Calculated properties

Within PET-OMAD-S (machine-learned potential), rhombohedral ordered Mg0.5Zn0.5S in R3m is found to have a direction-averaged lattice contribution to the thermal conductivity at 300 K of 15.00 W/mK, a basal-plane (⊥ c) lattice thermal conductivity at T = 300 K of 16.35 W/mK, a lattice contribution to the c-axis thermal conductivity at 300 K of 12.29 W/mK and a mean phonon thermal conductivity κph at 300 K, excluding phonon-isotope scattering of 15.59 W/mK.

Within DFT (PBEsol), triclinic Cs2Na2HfSe3S in P1 (remark: without LO-TO splitting) is found to have a top zone-centre optical mode of 365 cm⁻¹.

Within hybrid DFT (HSE06), rhombohedral CsSbTe2 in R3m is found to have a formation enthalpy of -0.56 eV atom⁻¹.

Within HSE06+D3(BJ), orthorhombic In2S2BrI in Pmm2 is found to have a bulk modulus of 28 GPa.

monoclinic Ir2BiSbP2 in P21 was studied in DFT (r2SCAN), where its electron effective mass equals 0.38 mₑ.

Within SCAN, tetragonal ordered AlAs0.5Sb0.5 in P-4m2 is found to have a formation enthalpy of -0.37 eV atom⁻¹.

monoclinic Ag2Ga2S3Te in C2 (+3% biaxial strain in the (001) plane, other dimensions held) was studied in DFT (PBEsol), where its lowest zone-center optical phonon frequency (negative if imaginary) equals 36.34 cm⁻¹.

rhombohedral MgInAlO4 in R3m (+3% uniaxial strain along [0001], other dimensions held) was studied in DFT (PBEsol), where its E_strain equals 7.612 meV/atom and its σ_uniaxial (tensile > 0) equals 7.471 GPa.

tetragonal MoPt4 in I4/m (-0.5% biaxial strain in the (001) plane) was studied in hybrid DFT (HSE06), where its volume equals 14.9 Å³/atom.

Within PBEsol+DMFT, orthorhombic Mn3Co in Pmmm is found to have a calculated band gap of 0.00 eV.

tetragonal ordered Cd0.25Zn0.75Se in P-4m2 (-1.5% biaxial strain in the (110) plane) was studied in DFT (r2SCAN) (remark: without LO-TO splitting), where its top zone-centre optical mode equals 232 cm⁻¹.

Within rVV10, monoclinic ZrTe2S6 in C2/m is found to have a volume of 25.0 Å³/atom.